Calculated properties

When Cu<sub>2</sub>Ga<sub>2</sub>SeS<sub>3</sub> (C2, no. 5) is calculated with r2SCAN+rVV10, the formation energy from the elements is -0.67 eV per atom.
We ran self-consistent phonons (a learned potential corrected by r2SCAN+rVV10, on DFT's structure as the potential relaxed it when warm) on MgCdI4 (P-3m1) (temperature: 300) and found that its lowest static mode wavenumber in the superlattice at 300 K from SCPH using an r2SCAN-corrected machine-learned force field is 10 1/cm, its lowest cell-doubling ω<sub>static</sub> (SCPH, 300 K, r2SCAN-corrected MLP) is 10 1/cm, its static frequency of the lowest Γ-point optical phonon at 300 K from SCPH with an r2SCAN-corrected potential is 16 1/cm, its static frequency of the softest zone-centre optic mode, when that mode is polar, from SCPH at 300 K using an r²SCAN-corrected interatomic potential is 16 1/cm, its anharmonicity measure σ at 300 K from SCPH with an r2SCAN+rVV10-corrected potential is 0.34 and its SCPH atomic volume at 300 K using an r2SCAN-corrected potential is 35.90 A^3/atom.